Q: What does r2SCAN+rVV10 give for W2LaKO8 (space group C2/m)?
A: The E_f is -2.81 eV/atom.

Task: estimate the r2SCAN+U result for perovskite TiYO3 (space group Pnma).
Answer: E_f -3.60 eV/atom

Q: What does DFT-r2SCAN give for ZnCu2GeTe2S2 (space group C2)?
A: The E_f is -0.36 eV/atom.

Q: What does DFT-r2SCAN give for W12Al7NiO48 (space group P1)?
A: The E_f is -2.49 eV/atom.

Q: What does DFT-r2SCAN give for InWTi2 (space group P4/mmm)?
A: The E_f is -0.22 eV/atom.

Q: What does DFT-r2SCAN give for A15 PtMo3 (space group Pm-3n)?
A: The E_f is -0.11 eV/atom.

Task: estimate the DFT-r2SCAN result for VMgSi2O6 (space group C2/c).
Answer: E_f -2.88 eV/atom

Task: estimate the DFT-r2SCAN result for NbBe3 (space group R-3m).
Answer: E_f -0.26 eV/atom

Q: What does DFT-HSE06 give for Sn3Ba2O8 (space group C2/m)?
A: The E_f is -2.11 eV/atom.

Task: estimate the DFT-HSE06 result for half-Heusler MgLiP.
Answer: E_f -0.87 eV/atom

Task: estimate the DFT-r2SCAN result for β-AgMgSb.
Answer: E_f -0.24 eV/atom

Q: What does DFT (LDA) give for Ir3Y2Si5 (space group Ibam)?
A: The E_f is -1.05 eV/atom.

Task: estimate the DFT-r2SCAN result for BeCN2 (space group I-4m2).
Answer: E_f -0.54 eV/atom

Task: estimate the DFT-r2SCAN result for Pt2Tl2O7 (space group Fd-3m).
Answer: E_f -0.85 eV/atom

Q: What does r2SCAN+rVV10 give for ZnAuPr (space group Pnma)?
A: The E_f is -0.69 eV/atom.

Task: estimate the DFT-r2SCAN result for In7Rh5 (space group I4mm).
Answer: E_f -0.39 eV/atom